Computed values

Calculations on In₂Al₂Ga₂Te₅Se (Cm, monoclinic) with HSE06+D3 yield a volume of 32.0 Å³/atom.
Calculations on a Sb_Mo center in MoAl₅ (C2/c, monoclinic) (1 out of 6) with PET-OMat-S (machine-learned potential) yield a substitution energy of 4.05 eV.
With HSE12s, we obtain for the (010) face of triiron boride (Fe₃B) (Pnma, orthorhombic) (13.0 Å thick) (remark: doubtful: it includes the strain energy of another functional's geometry) a surface energy of 1.99 J/m2.
Calculations on Cs₃TaO₄ (I4̄2m, tetragonal) with DFT-PBEsol yield a calculated smallest direct gap of 3.282 eV.
With DFT-PBEsol, we obtain for Ca₃Pt₂In₃ (P6̄2m, hexagonal) a density of states within about 0.2 eV of the Fermi level of 0.557 states/eV per atom, a shear modulus (Hill average) of 23.24 GPa, a Young's modulus (Hill average) of 61.00 GPa, an elastic constant C11 of 95.51 GPa, an elastic constant C12 of 52.62 GPa and an elastic constant C13 of 43.45 GPa.
With HSE06+D3(BJ), we obtain for a neutral S-on-W antisite (site 2 of 2) in Nb2W2S7Te (P3m1) (36-atom cell) (remark: doubtful: the cells may differ in a second way, such as a distortion that only some of them made, so their differences needn't come from the stated change) a density of states within about 0.4 eV of the Fermi level of 0.290 states/eV per atom.
With hybrid DFT (HSE06), we obtain for Ti₄Ru₃ (R3̄, rhombohedral) a calculated band gap of 0.00 eV.
Calculations on ThCr2Si2-type RbCo2Se2 (I4/mmm) with PET-OMat-S (machine-learned potential) (remark: doubtful: it relaxed to a cell whose proportions differ from the given one's by over 8%) yield a volume of 21.2 Å³/atom.
With HISS, we obtain for InAl₂P₂As (I4̄m2, tetragonal) a calculated smallest direct gap of 2.825 eV and a hole mass (harmonic mean over directions) of 0.286 m_e.
Calculations on Ba2SbAs3P2 (P1) with PET-OMAD-S (machine-learned potential) yield a transverse speed of sound in a polycrystal of 2.027 km/s and an elastic Debye temperature of 222.9 K.
With DFT (r2SCAN), we obtain for a Ga_Mg center in wurtzite magnesium selenide (P6₃mc, hexagonal) (1 out of 24) a substitution energy of 2.82 eV.
With Stillinger-Weber (force field), we obtain for a Zn₂STe(112̄0) slab (R3m, rhombohedral) (8.1 Å thick) a surface energy of 0.80 J/m2.
Calculations on the (100) surface of TaCoNi2 (I-4m2) (9.1 Å film) with MS-PBEl (remark: doubtful: it includes the strain energy of another functional's geometry) yield a surface energy of 3.02 J/m2.
Calculations on Ba₄GaTaO₈ (Cmmm, orthorhombic) with MACE-MPA-0 (machine-learned potential) yield a shear modulus (Hill average) of 45.76 GPa, a Young's modulus (Hill average) of 118.2 GPa and a Poisson's ratio (Hill average) of 0.291.
With r2SCAN+rVV10, we obtain for a Bi_Nb center (site 1 of 2) in Nb₂WMoSe₈ (P3m1, trigonal) (1 out of 8) a density of states within about 0.4 eV of the Fermi level of 0.308 states/eV per atom.
Calculations on B substituting for C (next to 3 Mo and 1 Ta) in TaMoSiC3 (P3m1) (1 in 12) with DFT-PBEsol (remark: doubtful: the average over energy may be far from the value at the Fermi level itself, and can even change the other way) yield a density of states within about 0.4 eV of the Fermi level of 0.432 states/eV per atom.
With DFT-PBEsol, we obtain for an YAu₂Ga₂(100) slab (P4/nmm, tetragonal) (8.5 Å thick) (remark: doubtful: the cells may differ in a second way, such as a distortion that only some of them made, so their differences needn't come from the stated change) a density of states within about 0.2 eV of the Fermi level of 0.425 states/eV per atom.
Calculations on a SrSc₄Zn₅(110) slab (P4/mmm, tetragonal) (9.6 Å thick) with r2SCAN+SOC yield a work function of 3.49 eV.
With r2SCAN+SOC, we obtain for a TiSbTe(001) slab (Immm, orthorhombic) (12.9 Å thick) a density of states within about 0.2 eV of the Fermi level of 0.620 states/eV per atom.
Calculations on a (101)-oriented film of AuCu₈ (film thickness ~10 Å, {311}-oriented with respect to the parent cubic axes) with DFT (r2SCAN) yield a density of states within about 0.2 eV of the Fermi level of 0.317 states/eV per atom.
Calculations on a CaRhSi(100) slab (P4/nmm, tetragonal) (6.1 Å thick) with mBEEF yield a work function of 3.60 eV.
With MACE-MPA-0 (machine-learned potential), we obtain for the (110) surface of Co4Pt3Pd2Ni (P4/mmm) (7.5 Å film) a surface energy of 1.91 J/m2.
Calculations on ZrIrCu (Cmcm) with MACE-MPA-0 (machine-learned potential) yield an energy of formation of -0.59 eV/atom.
With DFT-PBEsol, we obtain for Sb substituting for Ti (3-fold site) in Ti3AlC2 (P63/mmc) (1 in 24) a density of states within about 0.4 eV of the Fermi level of 0.334 states/eV per atom.